compound & symmetry & case & theory & remark & calculated band gap [eV] \\
\hline
monoclinic AsCsF4 & C2 & (100) face, 19.0 Å film & HSE06 & - & 6.2 \\
GaAlS3 & Cmc21 & sheet, 1 layer & HSE06+D3 & - & 4.0 \\
Pd6CuAl2 & Fmmm & (100) surface, 8.0 Å film & r2SCAN+D3(BJ)-ATM & - & 0.0 \\
orthorhombic MoTaW2 & Immm & (010) face, 8.9 Å film & HSE06 & - & 0.0 \\
rhombohedral CaCu3 & R-3m & (11-20) face, 6.2 Å film & PBEsol & - & 0.0 \\
LaRh2P2 & P4/nmm & (100) surface, 10.4 Å film & HISS & - & 0.0 \\
trigonal ordered Cd0.25Zn0.75Se0.75Te0.25 & P3m1 & (11-20) face, 10.3 Å film & HISS & - & 2.5 \\
monoclinic Cu3LaP2 & C2/m & (100) face, 6.6 Å film & PBEsol & - & 0.0 \\
Mg2Nb2O7 & C2/m & (110) surface, 15.5 Å film & HSE06 & - & 4.7 \\
rhombohedral Pb3Se4Sn2Te & R3m & - & HISS & - & 0.6 \\
LaPd4Sn6 & - & (001) film, about 10 Å thick (on the ordered crystal's own axes), with Ge for the outermost Sn & HSE06 & - & 0.0 \\
orthorhombic Ag2Au3BiIn2 & Fmmm & - & HISS & - & 0.0 \\
rhombohedral NV2Zn & R-3m & (11-20) face, 7.1 Å film & HSE06 & - & 0.0 \\
rhombohedral ordered SnS0.5Se1.5 & R-3m & - & HSE06+D3 & - & 1.2 \\
cubic IrNiSi & F-43m & (110) face, 3.8 Å film & PBEsol & - & 0.0 \\
rhombohedral NbS8Zr3 & R-3m & - & r2SCAN & - & 0.0 \\
InPtZn & - & film, in (110) orientation,, about 11 Å thick, with Al for the outermost In & LDA & - & 0.0 \\
cubic CaCoH6Na & F-43m & (110) face, 7.3 Å film & HSE06 & - & 4.4 \\
CdZn2O3 & I-4m2 & (100) surface, 5.0 Å film & HISS & - & 2.9 \\
hexagonal AlPdTi & P63/mmc & (10-10) face, 3.8 Å film & HSE06 & - & 0.0 \\
monoclinic ClK2N2 & C2/m & (010) face, 8.4 Å film & PBEsol & - & 0.0 \\
BaGa2Al4 & - & (110) film, about 9 Å thick (on the ordered crystal's own axes) & HSE06 & - & 0.0 \\
tetragonal Hf2InPt2Sb & I-42d & (110) face, 4.5 Å film & r2SCAN+D3(BJ) & doubtful: the gap is so narrow that the bands may be crossed or inverted & 0.1 \\
monoclinic In3S2Se2 & C2/m & (110) face, 11.1 Å film & LDA & - & 0.0 \\